Computed values

1. non-crystalline InGaZnO$_{4}$ formed by cooling at 3 kelvin per picosecond, Ga atom (bonded to 4 O; 3.65 Å from the defect) at an O vacancy (charge 0; the missing O was bonded to 2 Ga and 2 Zn; nearest metals Ga at 1.5 Å, Zn at 1.8 Å, Zn at 1.9 Å, Ga at 2.4 Å and Zn at 3.5 Å): LAK on r2SCAN geometries (remark: such values missed their lab check; a learned potential made the glass) ⁷¹Ga NMR quadrupolar coupling parameter C_Q 4.2 MHz